First-principles data

At the LC-ωPBE-D3(BJ)/SMD//B3LYP-D4 level, the reaction of the OH⁻ ion with GeH2(SiH3)-H (a cluster model of SiGe) in water that breaks the Ge-H bond (3 additional explicit water molecules, 1 M etchant, direct pathway without an adduct, not the lowest path found) (remark: this method missed its lab check; ωB97M-V's barriers for Ge and SiGe are far above those from measured etch rates) shows a Gibbs energy barrier at 25 °C (largest rise from the reactants or any minimum reached first) of 138.9 kJ/mol.

At the transition-state theory on HSE06-D3(BJ)//r2SCAN+rVV10 level, the reaction H* + H* → H2(g) (recombinative desorption) at the two atoms of one dimer (Ge-H and Ge-H) on H/Ge(001)-(2×1) with ε∥ = +1.5% (slab model with a 2.64 nm² lateral cell) (remark: r2SCAN+rVV10 missed its lab check on barriers) shows a log10 of the rate constant of crossing the barrier in s⁻¹ (300 °C) of -4.4, a log10 of the rate constant of crossing the barrier in s⁻¹ (400 °C) of -1.7 and a log10 of the rate constant of crossing the barrier in s⁻¹ (500 °C) of 0.3.